Calculated properties

Task: estimate the r2SCAN+rVV10 result for Sb_5 on clean distorted-cubic TaN(100) (no chemical reaction with the support) (remark: this method missed its lab check; a larger cell may hold a lower, longer shape; the slab's magnetism may be an artefact; a soft, vacancy-free slab, unlike the real crystal).
Answer: energy of the heaped or upright form less the flat-lying form 0.71 eV

Task: estimate the rev-vdW-DF2 result for a cluster of 4 Re atoms on a WSe₂ monolayer (no chemical reaction with the support) (remark: the same calculation in r2SCAN+rVV10 missed its lab check).
Answer: energy of the heaped or upright form less the flat-lying form -0.58 eV

Q: What does GGA-PBEsol give for adsorbed Mo cluster of size n = 6 on W(110) (no chemical reaction with the support) (remark: the same calculation in r2SCAN+rVV10 missed its lab check)?
A: The energy of the heaped or upright form less the flat-lying form is 2.00 eV.

Task: estimate the GGA-PBEsol result for Ta_5/TiN(100) (clean surface) (no chemical reaction with the support) (remark: the same calculation in r2SCAN+rVV10 missed its lab check).
Answer: energy of the heaped or upright form less the flat-lying form -0.07 eV

Task: estimate the rev-vdW-DF2 result for a 5-atom Ir cluster on a free monolayer of MoS2, with one top S in 16 missing (unreacted with the surface) (remark: the same calculation in r2SCAN+rVV10 missed its lab check; rests on an intact structure that is metastable against reacting with the surface).
Answer: energy of the heaped or upright form less the flat-lying form -1.84 eV

Task: estimate the rev-vdW-DF2 result for Cu_4/m-HfO₂(-111) (clean surface) (no chemical reaction with the support) (remark: the same calculation in r2SCAN+rVV10 missed its lab check).
Answer: energy of the heaped or upright form less the flat-lying form 0.11 eV

Q: What does GGA-PBEsol give for adsorbed Ir cluster of size n = 3 on Cu(100) (no chemical reaction with the support) (remark: the same calculation in r2SCAN+rVV10 missed its lab check; rests on an intact structure that is metastable against reacting with the surface)?
A: The energy of the heaped or upright form less the flat-lying form is 1.83 eV.

Task: estimate the RPBE result for a 6-atom Ir cluster on bare β-Mo2N(001) (unreacted with the surface) (remark: the same calculation in r2SCAN+rVV10 missed its lab check; rests on an intact structure that is metastable against reacting with the surface; the flat form isn't level).
Answer: energy of the heaped or upright form less the flat-lying form 0.20 eV

Q: What does GGA-PBEsol give for Ir_5/GaN(10-10) (clean surface) (no chemical reaction with the support) (remark: the same calculation in r2SCAN+rVV10 missed its lab check; a larger cell may hold a lower, longer shape)?
A: The energy of the heaped or upright form less the flat-lying form is -0.10 eV.

Task: estimate the GGA-PBEsol result for Rh_2/MgO(100) (clean surface) (no chemical reaction with the support) (remark: the same calculation in r2SCAN+rVV10 missed its lab check).
Answer: energy of the heaped or upright form less the flat-lying form 0.49 eV

Task: estimate the rev-vdW-DF2 result for 3 Ti atoms clustered on an α-cristobalite SiO₂(101) surface having 4.9 single surface hydroxyls (one OH per Si) per nm² (no chemical reaction with the support) (remark: the same calculation in r2SCAN+rVV10 missed its lab check; may include a change of the surface itself; rests on an intact structure that is metastable against reacting with the surface; the flat form isn't level).
Answer: energy of the heaped or upright form less the flat-lying form 0.79 eV

Task: estimate the HSE06+D3(BJ)//r2SCAN+rVV10 result for a 2-atom Mo cluster on the bare, p(2×2)-reconstructed Si(100) surface with buckled dimers (no chemical reaction with the support) (remark: the same calculation in r2SCAN+rVV10 missed its lab check; may include a change of the surface itself; an atom lies within the surface; rests on an intact structure that is metastable against reacting with the surface; the program warned about an electronic state).
Answer: energy of the heaped or upright form less the flat-lying form 1.14 eV

Task: estimate the r2SCAN+rVV10 result for indium cluster (n = 5) on a bare alpha-phase Al₂O₃(0001) substrate (no chemical reaction with the support) (remark: this method missed its lab check; the flat form isn't level).
Answer: energy of the heaped or upright form less the flat-lying form 0.53 eV

Q: What does r2SCAN+rVV10 give for a 6-atom Au cluster on bare WC(0001), ending in W (unreacted with the surface) (remark: this method missed its lab check; a larger cell may hold a lower, longer shape)?
A: The energy of the heaped or upright form less the flat-lying form is 0.68 eV.

Task: estimate the GGA-PBEsol result for a 2-atom Rh cluster on bare TiC(100) (unreacted with the surface) (remark: the same calculation in r2SCAN+rVV10 missed its lab check).
Answer: energy of the heaped or upright form less the flat-lying form 3.58 eV

Q: What does GGA-PBEsol give for Pt_3 adsorbed on the (2×2) O(hcp)/Ru(0001) surface at 0.25 ML O coverage (no chemical reaction with the support) (remark: the same calculation in r2SCAN+rVV10 missed its lab check)?
A: The energy of the heaped or upright form less the flat-lying form is 1.39 eV.